Simulation summary

With DFT-PBEsol, we obtain for a (101)-oriented tetragonal Ni₂TlS₂ surface (#139) (7.1 Å thick) a work function of 4.8 eV.
Calculations on a (0001) film of Mn₃Ir (~8 Å thick, outermost Mn replaced by Al) with DFT (LDA) yield a work function of 4.7 eV.